formula; space group; system; functional; remark; result
monolayer GaS on a polar monolayer of CuInP2S6; -; √3×√3 on 1×1 cells, rotated by 30°, the polar layer strained to fit, the polar layer's dipole away from GaS, which lies on its side without the Cu; r²SCAN+rVV10; not checked against measurements; "interlayer binding energy 14.94 meV Å⁻²; interlayer spacing d (between the facing atomic planes) 3.220 Å; electrostatic potential difference (top vacuum minus bottom vacuum) -0.489 V; Δn_e (polar layer → GaS) 0.23 ×10¹² cm⁻²"
the reaction CH3C(CH3)NCH* → CH3C(CH2)NCH* + H* on Si-terminated CoSi2(111); -; -; optB88-vdW//rev-vdW-DF2; the same calculation in rev-vdW-DF2 missed its lab check; transition-state energy relative to the adsorbed reactant 1.05 eV
bare TiN(100); -; inhibitor layer of butanethiol (bound by BuSH → C4H9S* + ½ H2), 1.78 nm² cell, 0.6 molecules per nm²; r²SCAN+rVV10; -; "mean surface-adsorbate S-Ti bond length 2.69 Å; average Bader charge on each molecule's largest adsorbed fragment -0.64 e; difference in cell dipole moment, inhibited minus uninhibited surface (positive if its positive end points outward) -0.21 e Å"
adsorbed C2H2 on the Si0.5Ge0.5(100)-2×1 surface with singly H-terminated dimers (one H per dimer atom); -; adsorbed without dissociation, 0.82/nm²; ωB97M-V//r²SCAN+rVV10; "not checked against measurements; one random arrangement of the alloy; at best metastable, as a reacted form is lower in r2SCAN+rVV10"; adsorption energy (negative if bound) -0.18 eV
OH-terminated m-HfO2(-111) (terminal OH: 2.3 nm⁻², bridging OH: 2.3 nm⁻²); -; "C atom (in C9H17HfN2; bonded to H, 2 C and Hf; one of 5 alike) of the adsorbed product of the step O-H* + HfCp(NMe2)3 → O-Hf(C5H5)(NMe2)2* + HNMe2, adsorbate coverage of 0.76 per nm²"; PBEsol ΔSCF on r²SCAN+rVV10 geometries; "its lab check passed, but had no case like this; the product may have lower forms"; C 1s core-electron binding energy (CEBE) from the adsorbate-free substrate's vacuum level on a scale anchored to one measured line 289.65 eV
SiI3 adsorbed on Si-terminated Mo5Si3(110); -; -; RPBE//rev-vdW-DF2; "the same calculation in rev-vdW-DF2 missed its lab check; some starts fell apart, so it may be short-lived"; formation energy taking HI(g), SiH4(g) and H2(g) as reference states -2.12 eV
Cl_O in amorphous In-Ga-Zn-O (In:Ga:Zn = 1:1:4); -; O site, pre-defect bonds 1.85/1.85 Å to Ga and 1.92 Å to Zn, E_F = E_C, vs. ½Cl2 and ½O2; DD-PBE0; "a learned potential made the glass; not checked against measurements; one site in one model; includes a lasting rearrangement of the glass"; ΔE_f (charge -1) 3.46 eV
α-cristobalite SiO2(101) with 4.9 single silanols per nm²; -; "reaction O-Mo(NMe2)3* + H2O → O-Mo(NMe2)2(OH)* + HNMe2 (co-reactant's ligand exchange; following O-H* + Mo(NMe2)4 → O-Mo(NMe2)3* + HNMe2; the grafted Mo is bonded to one O of the surface), 1.63 nm² cell"; ωB97M-V//r²SCAN+rVV10; "r2SCAN+rVV10 missed its lab check on barriers; a lower path may exist; a structure isn't fully relaxed"; "energy barrier of the reverse surface reaction, from adsorbed products 0.44 eV; overall barrier height, largest energy difference between any state and a later, higher one, counting desorption 0.95 eV"
single W atom on free-standing ML 1H-WSe2 with one empty Se column; -; -; RPBE on r²SCAN+rVV10 geometries; "not checked against measurements; assumes that the spin changes freely; leaving the opening costs more"; energy barrier for passing through the monolayer from the landing site 2.12 eV
dissociative electron ionisation of an isolated AlF(OH)2 molecule into Al(OH)2⁺, atomic fluorine and 2 outgoing electrons; -; -; CCSD(T)//ωB97X-D3(BJ); "not checked against measurements; a structure keeps a stray imaginary mode"; thermochemical threshold at 0 K 14.05 eV
cristobalite-like GeSe2; I-42d; B on Se's site; r²SCAN+rVV10 with HSE06 band edges; a further charge may be stable; "highest stable charge state -1 e; lowest stable charge state -3 e"
amorphous InZnO_x (In/Zn = 1/5); -; "In atom (neighbours O at 2.04, 2.10, 2.17 and 2.33 Å; H at 1.80 and 2.35 Å; nearest metal Zn at 2.98 Å; 1.8 Å from the defect) at an O vacancy holding two H (charge 0; as two H on metals; the missing O was bonded to 3 In; nearest metals In at 2.0 Å, In at 2.3 Å, In at 2.8 Å, Zn at 3.5 Å and Zn at 3.6 Å)"; HSE06 ΔSCF on r²SCAN geometries; "not checked against measurements; a learned potential made the glass"; XPS chemical shift ΔE_b of the In 3d level relative to its mean in the defect-free film 0.01 eV
(2×2)-O_fcc/Ir(111) at θ_O = 0.25; -; "surface Ir atom (bonded to 9 Ir, and to N of the adsorbate; 1.1 Å below the adsorbate-free surface's top heavy atom) beside intact adsorbed NF3, adsorbate coverage of 0.98 per nm²"; PBEsol ΔSCF on r²SCAN+rVV10 geometries; "its lab check passed, but had no case like this; at best metastable, as a reacted form is lower"; "Ir 4f7/2 core-level binding energy relative to E_F (calibrated against one experimental peak) 60.57 eV; Ir 4f7/2 binding energy shift relative to the substrate peak -0.24 eV"
N3 Ta4; I4/mmm, tetragonal; Ta vacancy (V_Ta) diffusion, an ordered alloy, self-diffusion, rich limits set by the pure elements or spontaneous vacancies, ignoring other compounds; r2SCAN; "this method missed its lab check; diffusion in real samples may be far faster"; "Q with thermal equilibrium vacancies (Ta-rich limit) 3.95 eV; Q with thermal equilibrium vacancies (N-rich limit) 3.67 eV"
H2O/2OH defect from one additional water molecule in amorphous In-Ga-Zn-O (cation composition 5:1:6); -; at a site beside a void where it rests at charge 0 as two hydroxyls, with O bonded to Zn at 2.01 Å, Zn at 2.18 Å, In at 2.21 Å, and O bonded to Ga at 2.04 Å, In at 2.35 Å, Zn at 2.38 Å, Fermi level at the conduction band minimum, against water vapour; HISS; "a learned potential made the glass; not checked against measurements, and a related check on crystals missed; without dispersion; one site in one model; includes a lasting rearrangement of the glass"; ΔE_f (charge 0) -0.86 eV
Ga1 In1 O4 Zn1; R3m, rhombohedral; Ga-site Ca, modeled as ordered, 1 x 10^20 defects per cm^3 of charge -1, ignoring phonon scattering by free carriers, mean over all directions; r²SCAN + T-matrix and Boltzmann transport; "this method missed its lab check on dopants that give free carriers; the defect's scattering is probably a little low; the real, disordered material conducts heat much less well"; "phonon thermal conductivity at 200 K 36.6 W/m·K; phonon thermal conductivity at 400 K 15.8 W/m·K; phonon thermal conductivity at 600 K 10.2 W/m·K"
amorphous GaZnO_x (Ga/Zn = 1/1); -; "O atom (bonded to 1 Ga and 3 Zn; 2.99 Å from the defect) at interstitial H (charge +1; as a hydroxyl; nearest metals Ga at 2.4 Å, Ga at 2.6 Å, Zn at 2.6 Å, Zn at 2.6 Å and Zn at 2.6 Å)"; r2SCAN; "not checked against measurements; a learned potential made the glass; includes a lasting rearrangement of the glass; without the cell's charged background, about 0.2 eV higher per unit of positive charge; with the core hole its sign may differ"; "initial-state O 1s core-level binding energy shift relative to the O average in the defect-free film 0.72 eV; initial-state O 1s core-level binding energy shift relative to the same atom in the defect-free structure 0.27 eV"
beta-Ga2O3; C2/m, monoclinic; Ga-site Au, 1×10²⁰ defects per cm³ on octahedral gallium sites, each of charge +2, ignoring scattering by free electrons and holes, mean over crystal directions; HSE06 (partly with r²SCAN force constants) + T-matrix and Boltzmann transport; "the same calculation in r2SCAN missed its lab check on dopants that give free carriers; the defect's scattering is probably a little low"; lattice thermal conductivity κ_L at 300 K including only the force-constant perturbation of the defect 14.8 W/m·K
m-Hf0.5Zr0.5O2 (-111) slab in vacuum (P21/c, 5 cation layers); -; Hf and Zr on alternating planes, each surface covered with 2 H2O per 44 Å² cell; one-shot HSE06 on r²SCAN+rVV10 orbitals and geometries; "not checked against measurements; sensitive to the arrangement of H"; ionization energy shift with respect to the bare film (referenced to the bulk band edge, average of both faces) -0.64 eV
diamond cubic Si; Fd-3m; B on Si's site next to interstitial Co, charge 0, spin 1, about C3v symmetry, nucleus: Si with 4 Si at 2.35 to 2.37 Å, 4.63 Å from the atom with the most spin, mean of 3 alike; DD-PBE0 on HSE06 geometries; the isotropic part lacks core polarization; "isotropic hyperfine constant a(²⁹Si) -5.31 MHz; anisotropic ²⁹Si hyperfine constant b (A∥ = a + 2b) -0.92 MHz"
Mg1 O1; -; interstitial P, charge state +3, free-carrier scattering neglected; PBEsol (partly with r²SCAN force constants) + T-matrix and Boltzmann transport; "the same calculation in r2SCAN missed its lab check on dopants that give free carriers; the defect's scattering is probably a little low"; "lattice thermal conductivity at 300 K for a defect concentration of 1 × 10¹⁷ cm⁻³ 54.2 W/m·K; lattice thermal conductivity (LTC) with 1 × 10^18 defects/cm^3 at T = 300 K 53.6 W/m·K; lattice thermal conductivity κ_l (300 K, 1e19 defects/cm³) 49.0 W/m·K; phononic thermal conductivity at 300 K with 1 × 10²⁰ defects per cubic centimeter 30.0 W/m·K; phonon thermal conductivity at 300 K and a defect density of 1 × 10²¹ cm⁻³ 11.5 W/m·K"
CH2CO/Ru(10-15); -; -; detailed balance with unit sticking on r²SCAN+rVV10//rev-vdW-DF2; the same calculation in rev-vdW-DF2 missed its lab check on binding energies; "log10(k_d/s⁻¹) for desorption at 200 °C -10.0; log10(k_d/s⁻¹) for desorption at 300 °C -5.1; log10(k_d/s⁻¹) for desorption at 400 °C -1.7"
Si(nPr)Cl3 adsorbed on hydroxylated monoclinic ZrO2(-111), with 4.5 bridging OH per nm²; -; coverage 0.75 per nm², intact; r²SCAN+rVV10; "partly dissociated, with a bond stretched by over 18%; at best metastable, as a reacted form is lower in r2SCAN+rVV10; a bond of the surface opens"; "surface preparation energy (distortion to the adsorption geometry) 2.54 eV; adsorbate contribution to the deformation energy 4.32 eV; interaction energy between the deformed adsorbate and the deformed surface -8.90 eV; nonlocal dispersion component of E_ads -0.62 eV"
amorphous InGaO_x (In/Ga = 3/1); -; "O atom (bonded to 3 In; 3.39 Å from the defect) at interstitial H (charge -1; as H on metal; nearest metals In at 1.9 Å, In at 2.0 Å, Ga at 3.0 Å, In at 3.1 Å and In at 3.4 Å)"; HSE06 on r²SCAN geometries; "such values missed their lab check; a learned potential made the glass; usually not the lowest form at this charge; includes a lasting rearrangement of the glass"; oxygen-17 quadrupolar coupling C_Q 5.09 MHz
an isolated pair of neutral Ne and Sn atoms; -; lowest electronic state found, relative to the separate atoms; scalar-relativistic Hartree-Fock; not checked against measurements; "interatomic potential energy U(r) at r = 1.8 Å 2.940 eV; interatomic potential energy U(r) at r = 2 Å 1.470 eV; interatomic potential energy U(r) at r = 2.2 Å 0.766 eV; interatomic potential energy U(r) at r = 2.4 Å 0.407 eV; interatomic potential energy U(r) at r = 2.6 Å 0.217 eV; interatomic potential energy U(r) at r = 2.8 Å 0.115 eV"
Al_6 on clean Ge(100)-p(2×2) with buckled dimers; -; lowest-energy 3D or upright configuration; r²SCAN+rVV10; an atom lies within the surface; "shortest Al-Al bond length in the cluster 2.58 Å; shortest adsorbate–Ge(surface) distance 2.51 Å; total Hirshfeld spin moment of the cluster 0.0 μB; E_adh (vs. isolated cluster at its as-adsorbed geometry, positive if bound) 9.51 eV"
GaN (P63mc) with Ge on 2.78% of the N sites (1.2×10²¹ cm⁻³); -; periodic array of neutral dopants, at the undoped r2SCAN lattice, no spin-orbit coupling; HSE06 on r²SCAN geometries; not checked against measurements; "theoretical mean energy of the lowest minority-spin Ge p level in the gap (above the valence band edge) 1.14 eV; theoretical bottom of the lowest minority-spin Ge p level in the gap (above the valence band edge) 0.98 eV; theoretical top of the lowest minority-spin Ge p level in the gap (above the valence band edge) 1.25 eV; filling of the lowest minority-spin Ge p level in the gap 100 %; share on Ge of the lowest minority-spin Ge p level in the gap 32 %"
one Ag-for-Si substitution 0.4 Å deep in NbSi2(10-12) with Si termination; -; -; rev-vdW-DF2; this method missed its lab check on pure metals; "E_f(Ag_Si) with respect to solid Ag and Si 1.12 eV; segregation energy ΔE_seg referenced to a like site 4.1 Å beneath the surface (negative values favour this site) -1.26 eV"
clean W(110) surface; -; "reaction HfCl4 → HfCl3* + Cl* at a full inhibitor layer of 1,2,4-triazole (bound by triazole → C2H3N3*; 2.7 per nm²), 1.48 nm² periodic slab model"; r²SCAN+rVV10; -; "partial charge of the reacting W atom at the transition state from Bader analysis 0.38 e; partial charge of the reacting Hf atom at the transition state from Bader analysis 2.40 e; partial charge of the reacting Cl atom at the transition state from Bader analysis -0.67 e"
gas-phase reaction TeH(NMe2) → Te + HNMe2; -; -; ωB97M(2)//PBE0-D3(BJ); "not checked against measurements; spin-orbit coupling is treated only roughly"; reaction enthalpy at 298 K 59.3 kJ mol⁻¹
second activated complex formed as HF breaks the Si–N bond of Si(NH2)3–NHSi(OH)3 (a cluster mimicking silicon nitride) in aqueous medium; -; "3 further explicit waters, etchant at 1 mol/L, associative path; at this point: H transfer"; ωB97M-V/SMD//B3LYP-D4; -; "Si-N Wiberg bond order (bond to the leaving group) 0.56; IAO partial charge of the central Si 1.78 e; net atomic charge of the leaving N from IAO population analysis -1.05 e"
the gas-phase dissociative electron attachment e⁻ + nBuNH2 → CH3CH2CH2CHNH2⁻ + H; -; parent molecule: butylamine; CCSD(T)//ωB97X-D3(BJ); not checked against measurements; thermochemical threshold at 0 K 4.17 eV